{"formula": "aqueous-phase reaction between OH⁻ and SiH(OSiH3)2–OSiH3 (hydrogen silsesquioxane cluster model) that breaks the Si–O bond", "case": "explicit solvation by 3 further H2O, 1 mol dm⁻³ etchant, by an associative mechanism", "xc": "ωB97M-V/SMD//B3LYP-D4", "remark": "this method missed its lab check; the change with temperature is unreliable", "Gibbs energy of activation at 80 °C taken as the largest increase from the reactants or any preceding minimum [kJ/mol]": 49.7, "log10(k_Eyring/s⁻¹) per bond at 80 °C with 1 mol/L etchant": 5.5}
{"formula": "surface dissociation step CH3NH* + * → CH2NH* + H* on Co/Si-terminated CoSi(100)", "xc": "RPBE//rev-vdW-DF2", "remark": "not checked against measurements", "surface reaction energy ΔE, each adsorbate in its own cell [eV]": 0.48}
{"formula": "C", "sg": "Fd-3m", "case": "Al on C's site at the intrinsic stacking fault on (111), charge -1, relative to its site in the bulk", "xc": "PBEsol on rescaled r2SCAN geometries (VASP)", "remark": "not checked against measurements", "site energy ΔE in a hexagonal (ABA) stacking environment, 0.3 Å from the central plane of the planar defect [eV]": -0.595, "site energy ΔE in a hexagonal (ABA) stacking environment, 1.8 Å from the central plane of the planar defect [eV]": -0.195}
{"formula": "clean Cu(111)", "case": "HfCl4 adsorbed on a full inhibitor layer of ethanol (bound by EtOH → C2H5O* + ½ H2; 4.7 per nm²), less one molecule per cell,, 1.48 nm² slab cell, gas phase at 10 Pa", "xc": "transition-state theory on optB88-vdW//r2SCAN+rVV10", "remark": "not checked against measurements; includes a rearrangement of the surface; the inhibitors move aside, over an unknown barrier; with estimated vibrations", "log10 of the fractional coverage of physisorbed or chemisorbed intact molecules in equilibrium with the gas at 250 °C, not counting reactions": 0.0}
{"formula": "gas-phase ion-pair process e⁻ + MoF(OH) → MoF⁺ + OH⁻ + e⁻", "xc": "PBE0-D3(BJ)//ωB97X-D3(BJ)", "remark": "not checked against measurements", "thermochemical onset at 0 K [eV]": 10.54}
{"formula": "amorphous InGaZnO4 (cooled at 3 K/ps)", "case": "O atom (bonded to 2 In, 1 Ga and 1 Zn; 2.96 Å from the defect) at an O vacancy (charge +2; the missing O was bonded to 1 In, 1 Ga and 2 Zn; nearest metals Zn at 2.1 Å, Zn at 2.2 Å, Ga at 2.2 Å, In at 2.3 Å and Ga at 2.9 Å)", "xc": "r2SCAN meta-GGA", "remark": "such values missed their lab check; a learned potential made the glass", "¹⁷O quadrupolar coupling constant C_Q [MHz]": -2.18, "EFG asymmetry parameter η": 0.32}
{"formula": "4H-silicon carbide", "case": "substitutional Re on the Si site, Si_k site, net magnetic moment 2 μB when the charge is +1 and 1 μB when it is 0", "xc": "DD-r2SCAN", "offset ΔQ of the potential energy curve minima for charge states +1 and 0 [amu^½ Å]": 1.29, "maximum displacement of any atom between the q = +1 and q = 0 geometries [Å]": 0.08}
{"formula": "amorphous HfO2 between Ti3AlC(001) electrodes", "case": "O atom (bonded to 1 Al at 1.87 Å and 2 Hf at 2.10 to 2.11 Å; bonded to the added Al; 2.0 Å into the amorphous HfO2 from the electrode's outer plane) at Al on Ti's site (in the electrode's outer plane) in a stack", "xc": "r2SCAN ΔSCF", "remark": "atoms' shifts narrowly missed their lab check; one small model of the interface; the stack's own moments are left out", "ΔEB(O 1s) relative to the same atom in the defect-free system [eV]": 0.16}
{"formula": "Ta_Si in an amorphous-SiO2 stack between TaN(001) electrodes carrying 4.0×10¹⁴ additional O per cm²", "case": "2.2 Å from the electrode surface plane at interface 1, coordinated by 4 O, 8.0×10¹³ cm⁻²", "xc": "LAK", "remark": "one site in one model; the defect moves or rebonds away from this site; includes another atom's leaving its site", "defect-induced gain in Bader electrons of the electrode": 0.55, "charge state of the Ta atom by Bader charge partitioning [e]": 3.05}
{"formula": "shorted ferroelectric capacitor with P4mm KNbO3(001) meeting the terminal Ru plane of RuAl(001) at both interfaces", "case": "tFE = 17 cation layers, KO-terminated, RuAl (CsCl type) strained to the FE lattice, sharp interfaces, single domain", "xc": "PBEsol with a finer k-mesh on r2SCAN+rVV10 geometries", "remark": "the same calculation in r2SCAN+rVV10 missed its lab check; the electrode is strained by up to 5.8%; sensitive to the k-mesh; carriers spilled into the film in r2SCAN+rVV10, so barriers and fields reflect a pinned band edge, not the interface; includes any change in the interface's bonding", "electron barrier change ΔΦn upon polarization switching (away from the electrode minus toward it) [eV]": 0.26}
{"formula": "monoclinic P21/c HfO2 with 3.12% cation-site Mg doping and 1.56% of O sites vacant for charge compensation", "case": "epitaxially strained to the (001) plane of the polar phase at +1% biaxial strain, in its own lowest-energy orientation, single Hf31MgO63 SQS", "xc": "DFT-LDA", "remark": "not checked against measurements", "orientationally averaged static dielectric constant, clamped cell": 17.7, "static εzz at fixed strain, z along the film normal, the long axis along z and the twofold axis normal to z": 14.7, "ε∞ (mean)": 4.92, "lowest principal static dielectric constant at constant strain": 14.4, "intermediate principal clamped static permittivity ε^S": 19.0, "largest eigenvalue of the static dielectric tensor at fixed strain": 19.6}
{"formula": "clean W(110)", "case": "reaction [C4H3N]H* + MoCl5 → [C4H3N]MoCl4* + HCl at a full inhibitor layer of pyrrole (bound by pyrrole → C4H4N* + ½ H2; 4.7 per nm²), 1.48 nm² surface unit cell", "xc": "r2SCAN+rVV10", "remark": "not checked against measurements; from a constrained structure, not a true saddle; the adsorbed precursor is ionized, so this holds only at about one per cell", "barrier height measured from the adsorbed state [eV]": 1.34}
{"formula": "single Rh atom on free-standing monolayer 1H-MoS2 with a V_MoS3 vacancy complex (one Mo and three neighbouring S, cut from the upper face)", "xc": "HSE06+rVV10 on r2SCAN+rVV10 geometries", "remark": "not checked against measurements; the top is a crossing of two electronic states; assumes that the spin changes freely; leaving the opening costs more", "top-to-bottom penetration barrier (Eb) from the as-landed adsorbed state [eV]": 0.23, "Ea for penetration of the sheet from below, from the landing site [eV]": 0.18}
{"formula": "hydroxylated m-HfO2(-111) with terminal and bridging OH coverages of 2.3 and 2.3 nm⁻²", "case": "C atom (in C8H20HfN2; bonded to 2 H, N and C; one of 4 alike) of the adsorbed product of the step O-H* + O-Hf(NEt2)3* → (O)2Hf(NEt2)2* + HNEt2 (earlier: Hf(NEt2)4 binds at O-H and loses NEt2 as HNEt2), adsorbed at an areal density of 0.76/nm²", "xc": "HSE06 ΔSCF on r2SCAN+rVV10 geometries", "remark": "not checked against measurements; the product may have lower forms", "core-level C 1s binding-energy shift (relative to C bonded to 2 H, N and C in gaseous Hf(NEt2)4) [eV]": -0.49}
{"formula": "COS adsorbed on bare Si(100), with buckled dimers (p(2×2))", "case": "coverage 0.85 per nm², intact", "xc": "r2SCAN+rVV10", "remark": "this method missed its lab check; partly dissociated, with a bond stretched by over 18%", "ΔE_ads (negative means binding) [eV]": -1.87}
{"formula": "amorphous SiO2 with 4.1 OH groups/nm²", "case": "N atom (in a molecule with no bond to the surface; bonded to 2 C and Sn; accepting an H bond from O) of intact adsorbed Sn(NMe2)4, adsorbed at an areal density of 0.69/nm²", "xc": "r2SCAN on r2SCAN+rVV10 geometries", "remark": "one small patch, and a learned potential made the glass; the surface is metastable, as it has a lower form; at best metastable, as a reacted form is lower", "net Bader charge of the nitrogen atom in the ground state [e]": -1.24, "final-state Bader charge of N, including the core-hole charge [e]": -1.18, "core-hole-induced increase in the adsorbate's Bader electron count (overestimates CT)": 0.13}
{"formula": "oxygen-deficient Al-doped rutile TiO2 (2 Ti-site Al and 1 O vacancy in 8 f.u.)", "case": "MoO2-clamped (101) epitaxial film, most stable arrangement identified, space group P1, ideal rutile axis convention, fixed-strain monodomain values at 0 K", "xc": "r2SCAN+rVV10 with PBEsol's Born charges and ε∞", "remark": "this method missed its lab check; the cell is polar, so this may be a frozen ferroelectric's response; undoped rutile TiO2 comes out much too soft", "cross-plane relative permittivity εr from the D–E chord between ±1 MV/cm": 65.2, "through-thickness polarization induced by a 1 MV/cm field (polarity with the weaker response) [μC cm⁻²]": 5.55, "capacitive energy density at 1 MV/cm (E ⊥ film plane, stiffer bias direction) [J/cm³]": 2.70}
{"formula": "HfO2:Ti (Pca2₁, Ti on 6.25% of cation sites)", "case": "fully relaxed, one Hf30Ti2O64 special quasirandom structure (SQS), single-domain, x_1 along the long axis and x_3 along P, with P referenced to fluorite", "xc": "r2SCAN meta-GGA", "remark": "not checked against measurements", "elastic modulus C11 [GPa]": 329, "elastic modulus C22 [GPa]": 401, "elastic modulus C33 [GPa]": 397, "elastic modulus C23 [GPa]": 120, "elastic modulus C13 [GPa]": 83, "elastic modulus C12 [GPa]": 117}
{"formula": "the gas-phase ion-pair formation e⁻ + SiMe(NMe2)3 → SiMe(NMe2)2⁺ + NMe2⁻ + e⁻", "xc": "r2SCAN-D4//ωB97X-D3(BJ)", "remark": "not checked against measurements", "thermochemical onset at 0 K [eV]": 8.61}
{"formula": "cubic Y2O3", "sg": "Ia-3", "case": "Li on Y's site, on the 8a site with 6 O neighbours at a mean 2.28 Å", "xc": "DD-RSH-CAM", "remark": "the host's gap may be too wide", "(2+/3+) thermodynamic transition level above the valence band edge [eV]": 1.47, "(2+/3+) thermodynamic transition level below the conduction band edge [eV]": 5.61, "(+/2+) thermodynamic transition level above the valence band edge [eV]": 2.11, "(+/2+) thermodynamic transition level below the conduction band edge [eV]": 4.97, "(2-/-) thermodynamic transition level above the valence band edge [eV]": 2.60, "(2-/-) thermodynamic transition level below the conduction band edge [eV]": 4.48}
{"formula": "HfO2:Ce (Pca2₁, Ce on 18.8% of cation sites)", "case": "fully relaxed, one Hf26Ce6O64 special quasirandom structure (SQS), single-domain, x_1 along the long axis and x_3 along P, with P referenced to fluorite", "xc": "r2SCAN+rVV10", "remark": "not checked against measurements", "elastic modulus C44 [GPa]": 86, "elastic modulus C55 [GPa]": 80, "elastic modulus C66 [GPa]": 114}
{"formula": "an isolated pair of neutral Ti and Pb atoms", "case": "lowest electronic state found, head-on collision, by centre-of-mass energy", "xc": "scalar-relativistic ωB97M-V", "remark": "not checked against measurements; lacks spin-orbit coupling, which matters here", "classical turning point at 1 eV [Å]": 2.151, "classical turning point at 3 eV [Å]": 2.001, "classical turning point at 10 eV [Å]": 1.739, "classical turning point at 30 eV [Å]": 1.471, "classical turning point at 100 eV [Å]": 1.163}
{"formula": "regular Si-O bond near the interface of SiO2 on Si0.5Ge0.5(001) strained to Si", "case": "0.6 Å into the Si0.5Ge0.5 from interface 1, total charge 0, reaction: Si-O + H2 → Si-H + H-O", "xc": "HSE06 + transition-state theory with a kT/h prefactor", "remark": "one path at one site in one model; not checked against measurements", "log10(k_reverse [s⁻¹]) at 125 °C, incl. ZPE": 5.2, "log10(k_reverse [s⁻¹]) at 400 °C, incl. ZPE": 8.6}
{"formula": "clean Ru(0001)", "case": "reaction HfCpCl3 → Hf(C5H5)Cl2* + Cl* (HfCpCl3 = trichloro(cyclopentadienyl)hafnium), 1.01 nm² surface unit cell", "xc": "r2SCAN+rVV10", "Hf–Cl separation at the saddle point for the bond that breaks [Å]": 3.08, "lower bound on the imaginary frequency of the transition state [cm-1]": 39}
{"formula": "Hf precursor TDMAH adsorbed on a bare (111)-oriented Ni substrate", "case": "coverage 1.20 × 10¹⁴ cm⁻², molecular state", "xc": "r2SCAN+rVV10", "shortest Hf(adsorbate)-Ni(surface) bond length [Å]": 2.74, "shortest N(adsorbate)-Ni(surface) bond length [Å]": 1.98, "largest change in hafnium-nitrogen bond length on adsorption [Å]": 0.255, "largest change in carbon-nitrogen bond length on adsorption [Å]": 0.016}
{"formula": "reaction N2H4* → 2 NH2* on Mo(110) precovered with 1.7 PhEt per nm²", "case": "1.75 nm² cell, PhEt: ethylbenzene", "xc": "r2SCAN+rVV10//rev-vdW-DF2", "remark": "the same calculation in rev-vdW-DF2 missed its lab check on clean surfaces' barriers; the search may have missed a lower arrangement of the layer", "Ea from the adsorbed reactant [eV]": 0.38, "Ea,rev (from separately adsorbed products) [eV]": 3.43}
{"formula": "La/Ta co-substituted Pca2₁ Hf0.5Zr0.5O2 (La on 12.5% of cation sites, Ta on 12.5% of cation sites)", "case": "zero pressure, one Hf12Zr12La4Ta4O64 SQS", "xc": "DFT-LDA", "remark": "not checked against measurements", "ε∞ (mean)": 5.40}
{"formula": "amorphous InGaZnO_x (In/Ga/Zn molar ratio 3/2/1)", "case": "In atom (neighbours O at 2.15, 2.19, 2.21 and 2.24 Å; nearest metal Ga at 3.12 Å; 2.0 Å from the defect) with the most spin in its sphere at an O vacancy holding one H (charge 0; as H on metal; the missing O was bonded to 1 In, 1 Ga and 1 Zn; nearest metals Ga at 1.9 Å, In at 2.0 Å, Zn at 2.3 Å, In at 2.8 Å and Ga at 3.0 Å)", "xc": "LAK on r2SCAN geometries", "remark": "a learned potential made the glass; it may ionize in a larger cell; this form is never the stable one in HSE06", "integrated s spin density within the atom's PAW sphere [electrons]": 0.159, "α minus β p-electron population in the atom's PAW sphere [electrons]": 0.082, "d-orbital spin population in the atom's PAW sphere [electrons]": 0.000}
{"formula": "rhodium aluminide (RhAl)", "sg": "Pm-3m, no. 221", "case": "Sc on Al's site at the antiphase boundary on (110), shift vector 1/2[1-11], laterally offset from the ideal fault structure", "xc": "RPBE on r2SCAN geometries", "remark": "not checked against measurements", "ΔE_seg (site adjacent to the fault plane, nearest position, negative = segregation favored) [eV]": -0.042}
{"formula": "pre-reactive complex for MoOF4 + cyclo-(OSiH2OSiH2) → MoO(OSiH2OSiH2F)F3 (gas phase)", "case": "singlet; second reactant: a molecular model of a siloxane ring of two Si; surface modeled: silica", "xc": "PW6B95-D3(BJ)//ωB97X-D3(BJ)", "remark": "not checked against measurements", "enthalpy at 298 K with respect to the infinitely separated reactants [kJ/mol]": -75.2}
{"formula": "Cu2O(100) with 5.6 bridging OH per nm² (a model of copper's native oxide)", "case": "reaction O-H* + Ru(C6H6)(chd) → O-Ru(chd)(C6H6·H)* (Ru(C6H6)(chd) = (benzene)(1,3-cyclohexadiene)ruthenium), 1.43 nm² cell, gas at 10 Pa", "xc": "transition-state theory on r2SCAN+rVV10", "remark": "this method missed its lab check on sticking probabilities; a lower path may exist; the product can fall back, so it assumes a further step that takes 1 s; with estimated vibrations", "log10(r_net / s⁻¹) per site at 150 °C, competing reactions neglected": -15.9, "log10(r_net / s⁻¹) per site at 250 °C, competing reactions neglected": -15.5, "log10(r_net / s⁻¹) per site at 350 °C, competing reactions neglected": -15.1, "log10(r_net / s⁻¹) per site at 450 °C, competing reactions neglected": -14.8}
{"formula": "(2×1)-reconstructed Ge(100) surface with each dimer atom capped by a single H", "case": "etch step (*Ge)2(*GeH)GeH + HCl(g) → (*Ge)2(*GeH)GeCl + H2(g) (HCl replacing H), 1.28 nm² supercell", "xc": "HSE06-D3(BJ)//r2SCAN+rVV10 with a ωB97M-V cluster correction", "remark": "r2SCAN+rVV10 missed its lab check on barriers", "barrier height ΔE‡ above the adsorbed pre-reaction complex [eV]": 1.30, "ETS (relative to separated reactants) [eV]": 1.10, "activation energy of the reverse reaction starting from the adsorbed products [eV]": 1.80, "ΔE_overall (maximum of later-state minus earlier-state energy, incl. desorption) [eV]": 1.30}